Q: What does DFT-PBEsol give for a thin (001)-oriented layer of Rh₃Ti₂ (about 8 Å thick, with nickel in place of the outermost rhodium)?
A: The vacuum work function is 5.0 eV.

Task: estimate the DFT-HSE06 result for a (111)-oriented surface of Rh₃W (Pm-3m) (11.0-Å-thick slab).
Answer: vacuum work function 5.2 eV

Q: What does r2SCAN+rVV10 give for an isolated sheet of nickel selenide (P-3m1) (1 monolayer)?
A: The vacuum work function is 4.9 eV.

Q: What does DFT-r2SCAN give for a (110)-oriented surface of NbTiZrN₃ (I4mm) (8.8-Å-thick slab)?
A: The vacuum work function is 2.6 eV.

Q: What does DFT-HSE06 give for a (110)-oriented surface of ZnAgYLa (P4mm) (7.7-Å-thick slab)?
A: The vacuum work function is 3.2 eV.

Task: estimate the DFT (LDA) result for the neutral point defect V(Hf) in a sheet of hafnium triselenide (supercell of 32 atoms) (remark: doubtful).
Answer: vacuum work function 5.6 eV

Q: What does DFT-r2SCAN give for a neutral Se vacancy (next to 1 Ta and 2 W) in a sheet of TaWS2Se2 (36-atom cell) (remark: doubtful)?
A: The vacuum work function is 5.7 eV.

Task: estimate the DFT (LDA) result for a (11-20)-oriented surface of BiInO₂ (R-3m) (8.4-Å-thick slab).
Answer: vacuum work function 4.2 eV

Q: What does DFT-HSE06 give for a (100)-oriented surface of Al₄NiLa₂Ge₂ (I4/mmm) (6.3-Å-thick slab)?
A: The vacuum work function is 3.6 eV.

Q: What does DFT-HSE06 give for the (110) surface of RhGa4 (P-421c) (10.5 Å film)?
A: The vacuum work function is 4.5 eV.

Q: What does DFT (LDA) give for an isolated sheet of GeSbTe₃ (R3m) (1 monolayer) (remark: doubtful)?
A: The vacuum work function is 4.9 eV.

Task: estimate the DFT-HSE06 result for a (100)-oriented surface of InCuNi₂ (I-4m2) (7.5-Å-thick slab).
Answer: vacuum work function 4.4 eV

Q: What does DFT-HSE06 give for a (001)-oriented surface of Pd₄CaP₂ (P4₂/mnm) (7.4-Å-thick slab)?
A: The vacuum work function is 4.2 eV.

Task: estimate the r2SCAN+SOC result for a (11-20)-oriented surface of Zn₂MgSrGe₂ (P-3m1) (10.7-Å-thick slab).
Answer: vacuum work function 3.6 eV

Task: estimate the rMS-RPBEl result for a (010)-oriented surface of Ga₂LaSr (P2₁/m) (10.8-Å-thick slab).
Answer: vacuum work function 2.7 eV

Q: What does LDA+SOC give for a (111)-oriented surface of cesium hexabromotungstate(IV) (Fm-3m) (18.3-Å-thick slab)?
A: The vacuum work function is 4.3 eV.

Q: What does DFT-PBEsol give for the (010) surface of Y6GaTe5 (C2/m) (19.2 Å film)?
A: The vacuum work function is 3.1 eV.

Task: estimate the optPBE-vdW result for a (10-11)-oriented surface of Ga₂Ag₂Mg₂Ba (R-3m) (11.6-Å-thick slab).
Answer: vacuum work function 3.7 eV

Q: What does DFT-r2SCAN give for a (001)-oriented surface of AlTa₃ (Cmcm) (9.3-Å-thick slab)?
A: The vacuum work function is 4.9 eV.

Q: What does DFT-PBEsol give for the (11-20) surface of IrO3 (R-3c) (9.6 Å film)?
A: The vacuum work function is 6.6 eV.

Task: estimate the r2SCAN+SOC result for the (010) surface of NbPtGe (Pnma) (7.9 Å film).
Answer: vacuum work function 4.5 eV

Task: estimate the DFT-HSE06 result for a thin (100)-oriented layer of HfNiAs₂ (around 10 Å in thickness, indices relative to the ordered structure's axes).
Answer: vacuum work function 4.5 eV

Q: What does DFT-HSE06 give for a (110)-oriented surface of CsCl-type TcV (10.6-Å-thick slab)?
A: The vacuum work function is 4.7 eV.

Q: What does DFT-r2SCAN give for a (100)-oriented surface of vanadium digermanide (I4/mmm) (6.5-Å-thick slab)?
A: The vacuum work function is 4.5 eV.

Q: What does DFT-HSE06 give for a (101) film of Mg3AuAg2 (about 9 Å thick ({310} on the underlying cubic axes), with Li for the outermost Ag)?
A: The vacuum work function is 3.0 eV.

Task: estimate the DFT (LDA) result for a (100)-oriented surface of MnBaPF (P4/nmm) (3.9-Å-thick slab).
Answer: vacuum work function 3.2 eV

Task: estimate the AM05 result for a (11-20)-oriented surface of AlTaN₂ (P3m1) (7.8-Å-thick slab).
Answer: vacuum work function 3.3 eV

Task: estimate the optB88-vdW result for a (110)-oriented surface of AuPtCa₂ (P4/mmm) (12.4-Å-thick slab).
Answer: vacuum work function 3.2 eV

Q: What does DFT-r2SCAN give for a (110)-oriented surface of CuRuYLa (F-43m) (7.3-Å-thick slab)?
A: The vacuum work function is 3.2 eV.

Task: estimate the DFT-PBEsol result for a thin (11-20)-oriented layer of NbCaB₄ (thickness ≈ 8 Å).
Answer: vacuum work function 3.6 eV

Task: estimate the HSEsol result for a (110)-oriented surface of RuW₂Ta₃ (P4/mmm) (4.5-Å-thick slab).
Answer: vacuum work function 4.6 eV

Q: What does DFT-HSE06 give for a (100)-oriented surface of InRh₂La₂ (P4/mbm) (11.4-Å-thick slab)?
A: The vacuum work function is 2.5 eV.